rev-vdW-DF2 predicts that Rh(C2H4)2Cp adsorbed on Rh(211) precovered with 1.7 (Cp) per nm² (in-plane cell area 1.78 nm²) (remark: the search may have missed a lower arrangement of the layer) has a nearest-neighbor distance from adsorbate Rh to surface Rh of 2.69 angstrom, a shortest adsorbate-to-substrate C–Rh bond distance of 2.03 angstrom, a length of the longest Rh-C bond within the adsorbed species of 2.22 angstrom and a longest C-C bond length in the adsorbate of 1.50 angstrom.